First-principles data

Q: What does ωB97M-V/SMD//B3LYP-D4 give for the second transition state in the aqueous cleavage of the Si-C bond of SiF3-CH2NH2 (a cluster model of a low-k film, as made or after a plasma) by F⁻ (3 further explicit waters, etchant at 1 mol/L, associative path; at this point: Si-F forms)?
A: The Wiberg bond index of the Si–C bond to the leaving group is 0.69, the partial charge on the central Si from IAO population analysis is 1.88 e, the IAO charge on the leaving C is -0.56 e and the forming-bond Si–F Wiberg index is 0.15.

Q: What does ωB97M-V/SMD//B3LYP-D4 give for the intermediate in the aqueous cleavage of the Si-C bond of Si(OH)F2-CH3 (a cluster model of a low-k organosilicate) by H3PO4 (3 further explicit waters, etchant at 1 mol/L, associative path; at this point: adduct)?
A: The Wiberg bond index of the Si–C bond to the leaving group is 0.80, the partial charge on the central Si from IAO population analysis is 1.88 e and the IAO charge on the leaving C is -0.93 e.